DFT results

| crystal | space group | system | functional | remark | result |
|---|---|---|---|---|---|
| Sc6Pt4AlGa | C2/m | - | MACE-MPA-0 (machine-learned potential) | - | transverse speed of sound in a polycrystal 2.179 km/s; elastic Debye temperature 272.5 K |
| Si<sub>4</sub>C<sub>3</sub>Ge | P-43m, no. 215 | +3% biaxial (001) strain at constant perpendicular cell length | PBEsol+D3(BJ) | doubtful: the k-mesh, or the interpolation on it, may be too coarse | density of states within about 0.2 eV of the Fermi level 0.138 states/eV per atom |